formula	system	theory	remark	core-level Ta 4f7/2 binding-energy shift (relative to Ta bonded to 4 N in gaseous Ta(NtBu)(NEt2)3, after adding the adsorbate-free surface's work function) [eV]
clean (010) face of orthorhombic NiSi (Pnma, shortest axis b)	Ta atom (bonded to 4 N) of intact adsorbed Ta(NtBu)(NEt2)3, coverage 0.44 per nm²	RPBE ΔSCF on r²SCAN+rVV10 geometries	not checked against measurements; the thin slab distorts; the surface is metastable, as it has a lower form; less sure for a transition metal in a compound	0.22